Relaxed structures from a DFT study of these cases:
- an As vacancy with added 2 H near the interface of Al2O3 on cation-terminated In0.5Ga0.5As(001)
- an As vacancy near the interface of Al2O3 on cation-terminated In0.5Ga0.5As(001)

They can include metastable forms and reference structures, such as a clean host or a free molecule. Learned potentials proposed many of the starting structures, and made any amorphous part.

A periodic cell (Al58As47Ga28H4In28O98, charge +1), relaxed in r2SCAN:
263
Lattice="11.849 0 0 0 11.7451 0 0.4268 0.5867 31.418" pbc="T T T"
In 6.53 5.658 0.028
In 0.507 0.114 0.09
Ga 9.099 3.151 0.107
O 7.9 10.597 0.167
Ga 2.692 3.332 0.266
In 11.446 6.604 0.286
In 6.152 0.059 0.502
Ga 2.926 9.155 0.853
Ga 8.998 9.275 0.884
As 4.411 4.746 1.531
As 7.675 1.817 1.671
As 10.275 4.711 1.673
As 1.718 1.675 1.845
As 1.568 7.461 1.836
As 7.553 7.469 1.768
As 10.584 10.779 1.899
As 4.433 10.611 2.02
In 0.071 3.217 3.136
In 5.951 3.267 3.095
Ga 9.052 0.366 3.234
Ga 3.122 6.076 3.202
Ga 8.905 6.069 3.263
In 6.017 8.957 3.309
In 0.11 9.108 3.334
Ga 3.031 0.336 3.417
As 7.669 10.534 4.63
As 4.495 1.786 4.732
As 10.338 1.833 4.727
As 1.716 4.628 4.652
As 7.548 4.62 4.713
As 4.354 7.572 4.744
As 10.324 7.564 4.691
As 1.712 10.533 4.815
In 6.073 0.231 6.147
In 0.121 6.119 6.138
Ga 8.982 9.066 6.145
In 11.911 0.3 6.177
Ga 3.069 3.203 6.17
Ga 8.952 3.215 6.2
In 5.991 6.117 6.187
Ga 3.05 9.052 6.244
As 1.698 1.743 7.635
As 10.354 4.669 7.634
As 7.597 7.614 7.621
As 4.457 10.521 7.634
As 10.33 10.537 7.629
As 7.631 1.711 7.662
As 4.412 4.647 7.669
As 1.677 7.577 7.679
Ga 3.07 0.244 9.056
Ga 8.996 0.249 9.126
In 6.03 3.181 9.124
In 11.947 3.2 9.123
Ga 3.036 6.087 9.128
Ga 8.976 6.144 9.064
In 6.005 9.044 9.137
In 11.915 9.076 9.111
As 4.429 1.674 10.548
As 1.68 10.569 10.542
As 10.376 1.71 10.609
As 1.683 4.65 10.628
As 7.651 4.673 10.568
As 4.413 7.531 10.591
As 10.318 7.58 10.555
As 7.613 10.523 10.583
Ga 2.982 9.015 11.947
Ga 3.074 3.108 12.009
Ga 9.037 3.23 12.047
Ga 8.96 9.035 12.019
In 6.053 0.272 12.052
In 12.011 0.294 12.11
In 6.034 6.08 12.082
In 11.896 6.14 12.062
As 4.38 10.454 13.357
As 10.365 10.486 13.445
As 7.656 1.789 13.503
As 4.435 4.532 13.479
As 7.658 7.538 13.546
As 1.59 7.675 13.504
As 1.702 1.825 13.628
As 10.405 4.63 13.618
Ga 9.121 0.325 14.827
In 5.908 8.98 14.843
Ga 3.018 11.866 14.797
In 6.019 3.178 15.022
In 2.607 5.721 15.03
In 11.727 8.936 15.045
Ga 9.063 6.113 15.066
In 0.419 3.625 15.271
As 7.646 10.572 16.075
As 4.705 1.202 16.331
As 4.402 7.417 16.348
As 1.561 10.56 16.292
As 10.503 1.698 16.41
As 7.655 4.559 16.573
As 10.432 7.36 16.754
Ga 3.019 9.045 17.48
Ga 8.822 9.034 17.493
In 6.402 6.525 17.765
Ga 8.955 2.842 17.935
Ga 11.602 4.792 17.949
In 0.321 0.397 18.006
In 6.601 11.888 18.036
H 5.253 3.369 18.056
Ga 3.405 1.798 18.17
O 1.707 7.667 18.175
H 2.312 6.923 18.449
O 7.356 8.236 18.427
O 1.637 2.037 18.608
O 4.499 3.483 18.657
O 7.952 1.545 18.937
H 9.808 3.788 18.907
O 3.308 10.029 18.935
O 8.749 10.245 19.072
O 3.378 6.022 19.489
Al 0.879 8.229 19.629
O 4.079 0.926 19.695
O 0.708 4.567 19.684
O 5.944 10.581 19.728
Al 4.628 4.885 19.775
O 6.099 5.864 19.785
O 11.317 9.223 19.752
Al 7.277 9.38 19.79
O 11.693 11.676 19.989
Al 1.196 2.905 20.086
Al 10.174 10.655 20.11
Al 4.156 10.895 20.121
O 11.825 7.035 20.61
Al 8.046 1.462 20.761
O 11.508 2.473 20.821
O 2.241 8.31 20.795
Al 4.433 2.22 20.903
O 6.302 2.203 20.943
Al 3.131 6.837 20.984
O 9.613 0.515 21.114
O 2.652 2.939 21.091
Al 0.47 5.494 21.167
O 7.177 8.271 21.214
O 4.747 4.021 21.324
Al 6.239 6.731 21.354
Al 10.913 8.402 21.424
O 9.532 9.615 21.438
O 8.613 3.101 21.498
Al 11.48 0.81 21.62
O 3.259 10.614 21.74
O 2.127 5.652 21.908
Al 10.346 3.27 21.954
Al 6.85 3.674 21.952
O 4.58 6.927 21.956
O 7.407 11.927 21.962
O 10.963 4.928 22.166
O 4.378 1.096 22.311
Al 2.172 9.259 22.309
O 1.304 0.929 22.393
Al 3.05 4.134 22.447
O 6.956 5.445 22.358
O 9.85 7.423 22.487
Al 8.45 8.605 22.539
O 0.35 9.118 22.479
Al 6.07 1.027 22.731
Al 9.035 11.506 22.83
Al 2.866 11.986 22.923
O 10.906 11.464 23.027
O 11.068 2.357 23.276
O 6.582 2.684 23.392
Al 10.295 6.035 23.463
O 2.874 8.106 23.519
O 1.628 3.773 23.599
O 4.191 4.767 23.67
O 8.579 9.993 23.711
Al 1.088 2.069 23.804
Al 3.834 6.585 23.809
Al 11.868 10.27 23.814
O 7.607 7.716 23.858
O 8.9 1.2 23.962
O 1.885 10.398 23.974
Al 7.275 6.017 24.061
O 8.968 5.197 24.23
O 2.818 1.291 24.393
O 11.768 6.375 24.406
O 6.27 12.198 24.452
Al 7.407 1.789 24.66
Al 1.199 5.135 24.73
O 5.321 6.836 24.705
Al 10.36 1.717 24.933
Al 2.45 8.991 25.003
Al 8.206 8.961 25.134
O 12.133 1.462 25.248
Al 5.065 4.63 25.23
O 6.821 4.79 25.244
O 2.656 5.981 25.207
O 11.069 9.592 25.218
O 6.397 9.562 25.414
O 9.508 7.598 25.557
Al 8.577 4.175 25.726
Al 11.432 7.798 25.686
O 10.287 3.402 25.792
Al 3.723 1.462 25.918
Al 5.441 8.171 25.893
Al 6.134 11.225 25.933
O 4.659 3.023 25.964
O 7.885 2.557 26.104
O 1.289 8.348 26.132
O 3.764 8.776 26.13
O 9.781 0.532 26.298
O 1.081 4.329 26.307
O 4.614 11.813 26.57
O 8.634 9.735 26.71
Al 10.327 10.537 26.708
Al 0.778 1.071 26.864
O 4.559 5.372 26.872
Al 2.659 5.129 27.023
O 11.187 6.598 27.041
Al 11.464 3.696 27.111
Al 9.419 6.684 27.066
O 6.633 7.475 27.058
O 12.132 11.194 27.059
O 2.43 1.508 27.156
O 8.756 5.079 27.26
O 6.991 12.087 27.257
Al 8.506 1.311 27.42
Al 2.641 8.139 27.54
Al 4.891 3.683 27.739
O 11.58 2.094 27.878
O 1.956 6.5 27.944
Al 5.643 6.349 28.104
Al 7.673 8.862 28.05
O 3.142 3.842 28.213
O 10.86 9.472 28.212
O 4.217 7.599 28.328
Al 12.154 6.244 28.448
O 6.088 9.72 28.418
Al 5.454 12.139 28.403
O 4.948 2.119 28.483
O 6.296 4.639 28.456
O 8.903 7.492 28.478
O 8.82 2.706 28.557
O 2.01 9.552 28.645
Al 0.406 10.43 28.618
Al 8.039 4.254 28.734
O 11.804 4.53 28.694
Al 3.116 1.983 28.793
O 9.281 12.089 28.863
O 3.749 11.93 29.179
Al 10.629 1.419 29.262
Al 5.217 8.578 29.408
Al 10.028 8.502 29.476
O 8.472 9.534 29.525
O 6.197 7.124 29.73
O 11.482 7.22 29.679
O 11.809 11.784 29.721
Al 3.055 10.486 29.759
Al 8.118 11.188 29.828
O 1.74 2.158 29.928
O 6.55 12.034 29.868
Al 0.666 3.568 30.049
O 8.339 4.781 30.445
O 10.921 2.705 30.578
O 4.198 9.374 30.567
H 4.131 3.258 30.69
O 1.523 4.682 31.087
O 10.473 8.814 31.198
O 2.15 10.761 31.238

A periodic cell (Al58As47Ga28H4In28O98, charge -1), relaxed in r2SCAN:
263
Lattice="11.849 0 0 0 11.7451 0 0.4268 0.5867 31.418" pbc="T T T"
In 6.541 5.636 0.035
In 0.48 0.119 0.076
Ga 9.111 3.145 0.114
O 7.88 10.594 0.148
Ga 2.681 3.329 0.262
In 11.452 6.605 0.288
In 6.145 0.076 0.47
Ga 2.921 9.184 0.863
Ga 8.989 9.28 0.864
As 4.392 4.768 1.52
As 7.655 1.833 1.661
As 10.261 4.727 1.67
As 1.685 1.689 1.834
As 1.557 7.491 1.837
As 7.536 7.485 1.752
As 10.555 10.8 1.886
As 4.424 10.654 2.009
In 0.052 3.238 3.136
In 5.928 3.292 3.086
Ga 9.027 0.389 3.228
Ga 3.112 6.111 3.197
Ga 8.887 6.098 3.254
In 6.002 8.988 3.29
In 0.088 9.14 3.325
Ga 3.01 0.372 3.405
As 1.687 4.674 4.625
As 7.636 10.573 4.616
As 4.461 1.829 4.717
As 10.305 1.865 4.717
As 7.518 4.659 4.695
As 4.333 7.624 4.734
As 10.296 7.602 4.671
As 1.684 10.578 4.797
In 6.038 0.277 6.137
Ga 3.032 3.259 6.149
In 0.095 6.163 6.122
Ga 8.955 9.11 6.127
In 11.886 0.342 6.176
Ga 8.917 3.259 6.19
In 5.972 6.167 6.18
Ga 3.023 9.114 6.238
As 1.659 1.815 7.611
As 7.577 1.77 7.642
As 4.361 4.712 7.632
As 10.319 4.725 7.604
As 1.636 7.642 7.647
As 7.576 7.673 7.601
As 4.409 10.602 7.63
As 10.292 10.58 7.605
Ga 3.024 0.346 9.07
Ga 8.95 0.302 9.097
In 5.958 3.244 9.105
In 11.897 3.258 9.11
Ga 3.004 6.171 9.101
Ga 8.956 6.203 9.057
In 5.975 9.115 9.109
In 11.872 9.123 9.106
As 7.573 4.753 10.505
As 4.378 7.62 10.547
As 1.613 10.661 10.501
As 4.364 1.789 10.577
As 10.307 1.773 10.561
As 1.638 4.734 10.575
As 10.309 7.616 10.568
As 7.571 10.592 10.551
Ga 2.959 9.142 11.889
In 6.013 0.352 12.037
Ga 2.99 3.264 12.049
Ga 8.923 3.286 11.974
Ga 8.914 9.087 11.994
In 11.935 0.374 12.093
In 5.999 6.177 12.057
In 11.902 6.164 12.108
As 4.336 10.562 13.328
As 1.62 7.79 13.443
As 10.25 10.586 13.415
As 7.585 1.874 13.484
As 4.375 4.724 13.5
As 10.27 4.661 13.511
As 7.581 7.659 13.529
As 1.586 1.929 13.589
Ga 3.017 0.302 14.761
Ga 8.937 0.326 14.881
Ga 3.012 6.338 14.857
In 5.95 9.228 14.877
In 5.914 3.226 15.038
Ga 8.986 6.16 15.003
In 11.68 9.053 14.957
In 11.74 3.346 15.279
As 1.571 10.637 16.176
As 4.527 1.4 16.341
As 4.512 7.643 16.341
As 7.457 10.775 16.303
As 10.339 1.486 16.528
As 7.656 4.557 16.506
In 1.943 4.709 16.489
As 10.392 7.45 16.607
Ga 2.943 9.105 17.444
Ga 8.774 9.087 17.425
H 0.776 7.627 17.453
Ga 3.168 2.837 17.735
In 6.39 6.445 17.756
In 0.478 0.37 18.037
Ga 8.883 2.786 17.986
O 1.507 7.829 18.071
In 6.129 0.347 18.292
O 7.419 8.124 18.371
O 1.708 1.942 18.702
O 7.866 1.492 18.964
O 4.497 3.21 19.025
H 9.678 3.684 18.996
O 3.064 9.93 19.021
O 8.781 10.124 19.101
H 11.86 4.541 19.213
O 3.503 5.936 19.502
O 4.423 0.651 19.648
Al 0.956 8.238 19.688
Al 7.291 9.25 19.737
O 5.855 10.249 19.716
O 0.789 4.505 19.79
Al 4.71 4.756 19.792
O 6.176 5.783 19.793
O 11.35 9.176 19.821
O 11.695 11.636 19.981
Al 10.188 10.592 20.108
Al 4.135 10.716 20.121
Al 1.255 2.768 20.16
Al 4.478 2.177 20.613
O 11.898 6.997 20.656
Al 8.065 1.446 20.771
O 11.518 2.437 20.843
O 2.305 8.23 20.852
O 6.342 2.159 20.974
Al 3.229 6.766 20.955
O 9.628 0.479 21.119
O 2.695 2.905 21.13
O 7.262 8.178 21.2
Al 0.564 5.493 21.28
Al 6.283 6.674 21.346
O 4.851 4.004 21.422
Al 10.944 8.365 21.448
O 8.627 3.077 21.528
O 9.576 9.606 21.501
Al 11.473 0.754 21.604
O 3.256 10.569 21.778
Al 6.775 3.665 21.949
O 2.229 5.607 21.945
Al 10.351 3.242 21.963
O 4.64 6.922 21.99
O 7.413 11.897 21.963
O 4.363 1.153 22.224
O 11.014 4.893 22.192
O 1.302 0.905 22.374
O 7.006 5.422 22.382
Al 2.199 9.209 22.36
Al 3.177 4.051 22.453
O 9.876 7.385 22.509
Al 8.47 8.567 22.545
O 0.377 9.071 22.511
Al 6.051 1.063 22.641
Al 9.037 11.452 22.812
Al 2.918 12.038 22.836
O 10.921 11.441 23.052
O 11.076 2.353 23.303
O 6.583 2.685 23.406
Al 10.33 5.995 23.472
O 1.67 3.738 23.607
O 2.899 8.073 23.578
O 4.222 4.752 23.719
O 8.575 9.959 23.731
Al 1.094 2.044 23.791
Al 3.861 6.557 23.795
Al 11.886 10.238 23.83
O 7.615 7.683 23.878
O 8.907 1.146 23.965
O 1.866 10.343 24.036
Al 7.34 5.973 24.059
O 9.012 5.159 24.252
O 2.836 1.268 24.365
O 11.798 6.339 24.421
O 6.234 12.187 24.408
Al 7.404 1.75 24.623
Al 1.235 5.088 24.734
O 5.305 6.802 24.763
Al 10.371 1.67 24.915
Al 2.45 8.966 25.045
Al 8.203 8.929 25.141
O 12.148 1.426 25.244
O 11.074 9.553 25.234
Al 5.094 4.665 25.263
O 6.856 4.793 25.278
O 2.672 5.939 25.252
O 6.389 9.539 25.43
O 9.514 7.564 25.573
Al 8.588 4.129 25.732
Al 11.443 7.762 25.696
O 10.285 3.348 25.808
Al 3.732 1.463 25.887
Al 5.432 8.151 25.914
Al 6.119 11.22 25.883
O 4.664 3.033 25.98
O 7.88 2.51 26.089
O 1.291 8.307 26.176
O 3.761 8.763 26.186
O 9.795 0.491 26.299
O 1.082 4.296 26.319
O 4.614 11.811 26.561
O 8.635 9.695 26.724
Al 10.331 10.498 26.705
Al 0.786 1.041 26.857
O 4.573 5.362 26.922
Al 2.662 5.109 27.026
O 2.438 1.495 27.136
Al 11.467 3.661 27.107
Al 9.423 6.648 27.075
O 11.189 6.565 27.054
O 6.621 7.465 27.094
O 12.142 11.166 27.072
O 6.987 12.048 27.232
O 8.774 5.036 27.272
Al 8.503 1.268 27.39
Al 2.635 8.107 27.572
Al 4.895 3.665 27.749
O 11.592 2.064 27.884
O 1.959 6.463 27.979
Al 5.641 6.33 28.136
Al 7.667 8.83 28.057
O 3.142 3.817 28.222
O 10.857 9.448 28.224
O 4.205 7.577 28.382
Al 5.446 12.115 28.37
O 4.95 2.099 28.491
O 6.311 4.61 28.481
Al 12.153 6.21 28.459
O 8.903 7.457 28.487
O 6.094 9.704 28.457
O 8.846 2.663 28.555
Al 0.394 10.415 28.634
Al 8.054 4.217 28.736
O 11.789 4.499 28.696
O 1.994 9.524 28.679
Al 3.115 1.962 28.774
O 9.262 12.049 28.848
Al 10.586 1.415 29.243
O 3.741 11.905 29.157
Al 5.215 8.564 29.437
Al 10.026 8.475 29.478
O 8.469 9.498 29.539
O 11.472 7.189 29.688
O 11.778 11.774 29.727
O 6.199 7.108 29.755
Al 3.049 10.473 29.763
Al 8.093 11.155 29.806
O 6.538 12.026 29.846
O 1.747 2.138 29.926
Al 0.665 3.542 30.038
O 8.351 4.757 30.443
O 10.918 2.684 30.581
O 4.195 9.376 30.589
H 4.136 3.257 30.703
O 1.512 4.67 31.072
O 10.479 8.812 31.198
O 2.147 10.779 31.238

A periodic cell (Al58As47Ga28H4In28O98, charge -1), relaxed in r2SCAN:
263
Lattice="11.849 0 0 0 11.7451 0 0.4268 0.5867 31.418" pbc="T T T"
In 6.523 5.661 0.027
In 0.493 0.121 0.087
Ga 9.094 3.154 0.097
O 7.883 10.607 0.144
Ga 2.682 3.34 0.264
In 11.434 6.627 0.281
In 6.144 0.084 0.474
Ga 2.924 9.184 0.856
Ga 8.988 9.294 0.869
As 4.393 4.777 1.526
As 7.657 1.843 1.661
As 10.258 4.734 1.66
As 1.694 1.7 1.842
As 1.554 7.498 1.833
As 7.537 7.497 1.756
As 10.562 10.806 1.891
As 4.425 10.655 2.009
In 0.058 3.257 3.14
In 5.938 3.306 3.096
Ga 9.037 0.403 3.234
Ga 3.113 6.122 3.204
Ga 8.893 6.107 3.257
In 6.01 9.002 3.303
In 0.099 9.149 3.338
Ga 3.021 0.38 3.416
As 1.695 4.687 4.64
As 7.648 10.588 4.627
As 4.475 1.838 4.73
As 10.317 1.878 4.724
As 7.53 4.672 4.707
As 4.341 7.631 4.741
As 10.305 7.611 4.682
As 1.696 10.587 4.812
In 0.108 6.181 6.147
Ga 8.97 9.126 6.145
In 6.058 0.292 6.159
In 11.901 0.36 6.191
Ga 3.047 3.272 6.167
Ga 8.934 3.272 6.207
In 5.984 6.181 6.197
Ga 3.04 9.121 6.256
As 1.679 1.826 7.63
As 10.339 4.731 7.627
As 7.591 7.688 7.619
As 4.433 10.606 7.648
As 10.309 10.6 7.625
As 7.601 1.784 7.667
As 4.38 4.724 7.655
As 1.654 7.657 7.676
Ga 8.98 0.324 9.134
Ga 3.049 0.351 9.087
In 5.986 3.262 9.134
In 11.924 3.27 9.144
Ga 3.019 6.177 9.136
Ga 8.976 6.22 9.075
In 6.001 9.129 9.144
In 11.902 9.161 9.135
As 7.607 4.768 10.535
As 1.635 10.701 10.545
As 4.387 1.794 10.592
As 10.348 1.785 10.613
As 1.665 4.733 10.622
As 4.388 7.639 10.578
As 10.338 7.637 10.573
As 7.602 10.611 10.586
Ga 2.965 9.159 11.93
Ga 8.984 3.327 12.019
Ga 8.967 9.112 12.017
In 6.036 0.373 12.066
Ga 3.007 3.23 12.096
In 6.013 6.187 12.074
In 11.915 6.189 12.127
In 11.994 0.424 12.184
As 4.338 10.602 13.362
As 7.632 1.891 13.5
As 4.415 4.683 13.514
As 7.615 7.67 13.513
As 1.647 7.783 13.483
As 10.358 10.553 13.461
As 10.339 4.683 13.578
As 1.618 1.986 13.736
Ga 9.065 0.373 14.838
Ga 3.042 6.262 14.829
In 5.972 9.227 14.836
Ga 3.019 12.021 14.87
Ga 9.02 6.203 15.015
In 5.972 3.231 15.077
In 11.742 9.01 15.094
In 11.93 3.634 15.492
As 7.576 10.751 16.172
As 4.569 7.594 16.252
As 1.643 10.555 16.327
As 4.501 1.49 16.435
As 10.412 1.621 16.484
As 7.699 4.585 16.537
As 10.377 7.414 16.695
In 1.921 5.352 16.973
Ga 8.757 9.065 17.431
Ga 2.909 8.805 17.515
Ga 3.113 3.078 17.708
In 6.401 6.476 17.75
In 0.392 0.395 17.988
Ga 8.942 2.85 17.988
O 1.589 7.513 18.026
In 6.35 0.34 18.068
O 7.31 8.231 18.382
O 1.75 1.907 18.705
O 7.916 1.53 18.941
H 9.742 3.725 19.022
O 3.413 9.672 18.993
O 4.471 3.169 19.062
O 8.773 10.173 19.066
H 3.171 0.857 19.153
H 11.78 4.445 19.239
O 3.493 5.861 19.475
Al 0.847 8.016 19.509
O 3.944 0.65 19.717
Al 7.27 9.364 19.747
O 0.745 4.455 19.771
Al 4.734 4.726 19.795
O 6.168 5.784 19.787
O 11.344 9.107 19.751
O 5.947 10.566 19.753
O 11.699 11.596 19.967
Al 10.206 10.547 20.069
Al 4.16 10.648 20.146
Al 1.241 2.731 20.161
O 11.782 6.897 20.597
Al 8.042 1.41 20.749
Al 4.415 2.2 20.678
O 11.498 2.404 20.831
O 2.168 8.153 20.772
O 6.284 2.086 20.939
Al 3.176 6.747 20.89
O 9.616 0.462 21.104
O 2.666 2.896 21.159
O 7.188 8.24 21.184
Al 0.511 5.44 21.268
Al 6.251 6.695 21.33
O 4.843 3.972 21.432
Al 10.926 8.315 21.392
O 9.568 9.558 21.438
O 8.581 3.048 21.509
Al 11.458 0.718 21.581
O 3.238 10.481 21.756
Al 6.747 3.64 21.925
O 2.183 5.586 21.905
O 4.586 6.919 21.937
Al 10.314 3.199 21.952
O 7.415 11.882 21.971
O 4.349 1.046 22.206
O 10.973 4.848 22.194
Al 2.132 9.135 22.267
O 1.29 0.877 22.352
O 6.968 5.419 22.355
Al 3.121 4.063 22.464
O 9.842 7.356 22.477
Al 8.456 8.56 22.511
O 0.328 9.026 22.493
Al 6.035 1.018 22.64
Al 9.032 11.459 22.806
Al 2.878 11.946 22.851
O 10.906 11.418 23.026
O 11.059 2.331 23.291
O 6.553 2.657 23.376
Al 10.295 5.978 23.454
O 2.841 8.052 23.53
O 1.639 3.73 23.606
O 4.189 4.76 23.7
O 8.579 9.946 23.696
Al 1.08 2.022 23.772
Al 3.827 6.561 23.769
O 7.593 7.68 23.846
Al 11.859 10.21 23.8
O 8.899 1.146 23.958
Al 7.309 5.969 24.033
O 1.844 10.351 23.988
O 8.976 5.149 24.236
O 2.823 1.249 24.346
O 11.764 6.327 24.404
O 6.231 12.173 24.407
Al 7.39 1.746 24.605
Al 1.2 5.083 24.731
O 5.276 6.815 24.726
Al 10.356 1.679 24.918
Al 2.425 8.964 24.996
Al 8.189 8.927 25.112
O 12.134 1.43 25.235
Al 5.06 4.666 25.247
O 2.64 5.937 25.233
O 11.055 9.551 25.219
O 6.82 4.792 25.255
O 6.379 9.54 25.405
O 9.49 7.562 25.55
Al 8.559 4.134 25.724
Al 11.419 7.758 25.675
O 10.265 3.357 25.806
Al 3.716 1.457 25.874
Al 5.413 8.156 25.886
Al 6.115 11.216 25.889
O 4.635 3.035 25.962
O 7.859 2.513 26.065
O 1.272 8.31 26.139
O 3.738 8.767 26.138
O 9.779 0.5 26.297
O 1.057 4.298 26.317
O 4.606 11.813 26.552
O 8.619 9.702 26.695
Al 10.316 10.504 26.688
Al 0.772 1.044 26.846
O 4.545 5.369 26.899
Al 2.637 5.113 27.015
O 11.166 6.573 27.042
O 2.424 1.494 27.124
Al 11.444 3.663 27.11
Al 9.398 6.659 27.06
O 6.6 7.47 27.068
O 12.127 11.168 27.057
O 6.98 12.053 27.235
O 8.738 5.054 27.256
Al 8.488 1.289 27.392
Al 2.616 8.117 27.536
Al 4.871 3.671 27.735
O 11.578 2.063 27.878
O 1.936 6.476 27.957
Al 7.647 8.848 28.033
Al 5.617 6.342 28.115
O 3.12 3.822 28.209
O 10.838 9.456 28.207
O 4.188 7.592 28.346
Al 12.131 6.221 28.449
O 6.068 9.715 28.421
Al 5.437 12.12 28.369
O 4.934 2.105 28.477
O 8.779 2.687 28.536
O 6.275 4.628 28.468
O 8.88 7.474 28.47
Al 12.235 10.41 28.615
Al 8.017 4.24 28.728
O 11.775 4.506 28.693
O 1.985 9.528 28.657
Al 3.1 1.963 28.763
O 9.263 12.077 28.855
O 3.728 11.91 29.149
Al 10.622 1.387 29.254
Al 5.197 8.575 29.409
Al 10.003 8.489 29.465
O 8.447 9.52 29.513
O 6.176 7.121 29.735
O 11.452 7.201 29.678
O 11.794 11.761 29.724
Al 3.035 10.476 29.752
Al 8.091 11.176 29.805
O 6.527 12.028 29.847
O 1.733 2.139 29.917
Al 0.658 3.55 30.036
O 8.331 4.777 30.434
O 10.91 2.684 30.568
O 4.185 9.379 30.571
H 4.132 3.271 30.698
O 1.51 4.672 31.068
O 10.462 8.831 31.181
O 2.145 10.777 31.234
